Simulation summary

rhombohedral CuZnF6 (space group No. 148) | DFT (r2SCAN) | enthalpy of formation -1.78 eV atom⁻¹
K4SrCl6 (space group R-3c) | r²SCAN+rVV10 | enthalpy of formation -2.42 eV atom⁻¹
rhombohedral Y8Ge3Se4S (space group No. 166) | DFT (r2SCAN) | enthalpy of formation -1.79 eV atom⁻¹
triclinic chromium thiophosphate (space group No. 2) | r²SCAN+rVV10 | enthalpy of formation -0.58 eV atom⁻¹
rhombohedral Y2Pt6B (space group No. 166) | DFT (r2SCAN) | enthalpy of formation -1.05 eV atom⁻¹
monoclinic NaCdMnCl5 (space group No. 15) | r²SCAN+U+rVV10 | enthalpy of formation -1.58 eV atom⁻¹
orthorhombic DyPtAl (space group No. 62) | DFT (r2SCAN) | enthalpy of formation -1.26 eV atom⁻¹
SrBr2·2H2O (space group C2/c) | DFT (r2SCAN) | enthalpy of formation -1.53 eV atom⁻¹; vs lab value: SrBr2(H2O)2 (phase not stated): formation enthalpy -1330 kJ/mol (single crystal)
Y2Co5Si4 (space group Fmmm) | DFT (r2SCAN) | enthalpy of formation -0.58 eV atom⁻¹
tetragonal Y5Sc4Pt4 (space group No. 87) | DFT (r2SCAN) | enthalpy of formation -0.92 eV atom⁻¹
orthorhombic WIrPt (space group No. 44) | DFT (r2SCAN) | enthalpy of formation -0.29 eV atom⁻¹
CaYPdGa (space group F-43m) | DFT (r2SCAN) | enthalpy of formation -0.65 eV atom⁻¹
orthorhombic Y5AsSe4 (space group No. 71) | DFT (r2SCAN) | enthalpy of formation -2.00 eV atom⁻¹
rhombohedral ordered FrMg0.5Zn1.5F6 (space group No. 166) | DFT (r2SCAN) | enthalpy of formation -2.65 eV atom⁻¹
Y3PtZn2 (space group P-3m1) | DFT (r2SCAN) | enthalpy of formation -0.70 eV atom⁻¹
tetragonal Ba3YZn4 (space group No. 123) | DFT (r2SCAN) | enthalpy of formation -0.19 eV atom⁻¹